Simulation summary

TiVGeC [P-3m1]; r2SCAN, for the best-conducting or the mean polarisation (remark: above a zero of ε1 at 1.57 eV that is too damped to count); energy of the lowest plasmon for the best-conducting or the mean polarisation 20.98 eV